DFT results

We ran r2SCAN+rVV10 on AmCl$_6$Cs$_2$Li (Fm-3m) and found that its formation energy is -2.38 eV per atom.

When AsLa$_4$S$_2$Se (P2/m) is calculated with r2SCAN+rVV10 (remark: metallic, and in good metals electrons carry most of the heat), the bulk over shear modulus is 1.83, the longitudinal sound speed is 4.82 km/s, the transverse sound speed is 2.71 km/s, the mean sound speed is 3.01 km/s, the Debye temperature is 299 K and the minimum lattice thermal conductivity is 0.63 W/(m K).

We ran r²SCAN on BaO$_4$Pu (Pbcm) and found that its energy above hull is 0.0 meV/atom, its cohesive energy is 5.80 eV/atom, its density is 7.78 g/cm³ and its formation energy with spin-orbit coupling is -3.100 eV/atom.

When Fe$_9$LaSi$_4$ (I4/mcm) is calculated with r²SCAN, the shear modulus is 63.8 GPa, the Young's modulus is 162 GPa, the Poisson ratio is 0.27, the density is 6.61 g/cm³, the hydrostatic bulk modulus is 115 GPa and the universal anisotropy index is 0.06.